Within r2SCAN+rVV10, a top In atom (originally bonded to 6 F) carrying 3 OiPr (the surface has 3 F fewer) on InF3(01-12) (1.17 nm² cell) (remark: a state may be metastable) is found to have an atomic charge of In from Bader analysis of 2.12 e, a Q_Bader(ligands, total) of -1.79 e, an outward displacement of the In atom of 0.31 Å, a shortest indium–surface bond length of 2.09 Å and a remaining back-bond count of the In atom to the surface of 3.
An In atom occupying a Hf lattice site (In_Hf) in ordered Hf0.5Zr0.5O2 (Cmmm, orthorhombic) was studied in r²SCAN, where its QTAIM charge of the In atom with the defect in the +1 charge state equals 1.98 e.